[HISS] In dangling bond (backed by two P and one O) with Mg in place of the In near the interface of Al2O3 on In-terminated InP(001), 0.4 Å deep in InP, from interface 1 at its cation-terminated top (001) face bordering Al2O3 (remark: one site in one model; shallow levels aren't counted): stable charge across the gap of InP = 0.00 e